Calculated properties

When TiCr2NbO8 in Cmmm is calculated with GGA-PBEsol, the lowest zone-centre optic mode frequency (negative when imaginary) is -55.91 cm^-1.

We ran GGA-PBE on ordered Sr0.5Ba0.5TiO3 in P4/mmm and found that its lowest zone-centre optic mode frequency (negative when imaginary) is -196.4 cm^-1.